[HSE06 hybrid DFT] Ni₇Fe (Fm3̄m) (remark: doubtful: the cell isn't fully relaxed): density of states within about 0.2 eV of the Fermi level = 0.324 states/eV per atom, spin polarisation near the Fermi level = -26.20 %, largest spin moment on one atom = 3.454 μB
[HSE06 hybrid DFT] PbSiO₄ (I4̄): energy of formation = -1.71 eV/atom
[HSEsol] W₃Nb₂TaC₃ (P3m1): calculated band gap = 0.00 eV
[rVV10] Ta₃WSe₄Te₄ (P3m1): elastic constant C33 = 55.28 GPa, elastic constant C44 = 10.40 GPa, Poisson's ratio (Hill average) = 0.293
[AM05] cubic ZrMnF₆ (remark: without LO-TO splitting): top optical phonon = 636 cm-1
[HSE06 hybrid DFT] GaB₂P₃ (P3m1): calculated smallest direct gap = 2.019 eV
[r2SCAN meta-GGA] BiY₂O₂ (I4/mmm), uniaxially strained by +1.5% along [100] (remark: doubtful: the k-mesh, or the interpolation on it, may be too coarse): energy relative to the unstrained cell = 0.672 meV/atom, uniaxial stress, positive in tension = 0.984 GPa
[DFT-LDA] TaTiSi₂ (P2/m): density of states within about 0.2 eV of the Fermi level = 0.726 states/eV per atom, mean Fermi velocity = 4.430 10⁵ m/s
[PET-OMat-S (machine-learned potential)] Al₂RhBa (R3̄m): shear modulus (Hill average) = 28.08 GPa, Young's modulus (Hill average) = 72.66 GPa, elastic constant C11 = 135.7 GPa, elastic constant C12 = 53.00 GPa, elastic constant C13 = 19.32 GPa, elastic constant C33 = 93.29 GPa
[AM05] VKCl₆ (F4̄3m) (remark: doubtful): mean electron mass = 2.18 m_e
[LDA+SOC] CoPrSi (P4/nmm) (remark: 4f moments left out): net moment = 0.06 μB/atom
[SG4] Pb₂Se₃S (Pm): calculated band gap = 0.60 eV